DFT results

Formula  Space group  System  Theory  Result
tetragonal Zn<sub>3</sub>AgPt<sub>4</sub>  I4/mmm, No. 139  on the lattice of Pt4CuZn3  rMS-RPBEl  density of states within about 0.2 eV of the Fermi level 0.254 states/eV per atom
Nb2Si  I4/mcm  -  vdW-DF-cx  density of states within about 0.2 eV of the Fermi level 0.697 states/eV per atom
tetragonal Pt<sub>4</sub>FePd<sub>3</sub>  P4/mmm, No. 123  on the lattice of Mn3FePt4  GGA-PBEsol  density of states within about 0.2 eV of the Fermi level 1.365 states/eV per atom; spin polarisation near the Fermi level -4.39 %; shear modulus (Hill average) 72.30 GPa; Young's modulus (Hill average) 198.8 GPa; elastic constant C11 308.4 GPa; elastic constant C12 214.1 GPa
monoclinic Nb<sub>2</sub>W<sub>2</sub>C<sub>3</sub>  C2/m, No. 12  -  LDA (VWN)  density of states within about 0.2 eV of the Fermi level 0.380 states/eV per atom